Formula & Symmetry & Functional & Result \\
\hline
tetragonal RbLiZnTe2 & I-4m2 & r²SCAN+rVV10 & volume 29.1 Å³ per atom \\
hexagonal La3Rh2PdIn3 & P-62m & DFT-r2SCAN & elastic constant (C11) 116 GPa; elastic constant (C12) 66.8 GPa; elastic constant (C13) 75.7 GPa; elastic constant (C33) 123 GPa; elastic constant (C44) 40.1 GPa \\
Na3As & P63/mmc & r²SCAN shifted to the HSE06 gap & refractive index at long wavelengths 2.73; electronic permittivity 7.45; refractive index at 589 nm 3.08; birefringence at long wavelengths 0.028; birefringence at 589 nm 0.183; onset of direct absorption at 1 per μm 0.82 eV \\
tetragonal Cs2NpBr2Cl4 & I4/mmm & r²SCAN+U & nearest neighbours (Np–Cl) 2.61 Å; nearest neighbours (Np–Br) 2.78 Å; nearest neighbours (Cs–Cl) 3.85 Å \\
trigonal TiNbP2 & P-3m1 & DFT-r2SCAN & unscreened plasma energy of free electrons 2.95 eV; least unscreened plasma energy over polarisations 2.34 eV; lowest plasmon 20.09 eV; sunlight absorbed by an opaque piece 45 %; daylight through a 10 nm film 25 %; width of hyperbolic range 0.00 eV \\
orthorhombic CsGd2CuS4 & Cmcm & r²SCAN+rVV10 & mean spins with what they induce (Gd) 7 μB \\
rhombohedral Ta2Cr3Fe & R-3m & DFT-r2SCAN & states at Fermi level with spin-orbit coupling 0.67 per eV per atom; cohesive energy with spin-orbit coupling 4.97 eV/atom \\
tetragonal Ni5Pd3 & P4/mmm & DFT-r2SCAN & states at the Fermi level 1.10 per eV per atom \\
Sc6ZrSn & P4/mmm & DFT-r2SCAN & absorption of a small sphere in water (400 to 700 nm) 20 μm²/μm³; absorption of a small sphere in water (700 to 1350 nm) 5.5 μm²/μm³ \\
triclinic platinum digermanide & P-1 & DFT-r2SCAN & elastic constant (C11) 173 GPa; elastic constant (C12) 97.5 GPa; elastic constant (C13) 79.1 GPa; elastic constant (C22) 196 GPa; elastic constant (C23) 68.9 GPa; elastic constant (C33) 182 GPa \\
monoclinic CsTlF2 & C2/m & DFT-r2SCAN & theoretical band gap 4.13 eV \\
tetragonal RbLiTeO4 & I-4 & DFT-r2SCAN & nearest neighbours (Te–O) 1.82 Å; nearest neighbours (Li–O) 1.94 Å; nearest neighbours (Rb–O) 2.92 Å \\
triclinic Li4FeNbPo2O12 & P1 & DFT-r2SCAN & mean Bader basin volume (Li) 3.0 Å³; mean Bader basin volume (Fe) 7.4 Å³; mean Bader basin volume (Nb) 8.9 Å³; mean Bader basin volume (Po) 12.0 Å³; mean Bader basin volume (O) 13.7 Å³ \\
monoclinic Fe5Si & C2/m & DFT-r2SCAN & energy of formation -0.12 eV per atom \\
monoclinic RbTl2CrCl6 & P2_1/c & r²SCAN+U+rVV10 & hole mass (at 3° from c) 2.4 m_e; hole mass (along b) 5.4 m_e; hole mass (at 3° from the normal to the bc plane) 18 m_e \\
tetragonal NiAu6Zn & P4/mmm & DFT-r2SCAN & net moment 0.01 μB per atom \\